Formula, Symmetry, Functional, Result
monoclinic MgGeS3, C2/m, r2SCAN+rVV10, shortest Ge–S bond length 2.18 Å; shortest Mg–S bond length 2.48 Å
trigonal Ba3CdRe2O9, P-3m1, r²SCAN, shortest Re–O bond length 1.92 Å; shortest Cd–O bond length 2.24 Å; shortest Ba–O bond length 2.87 Å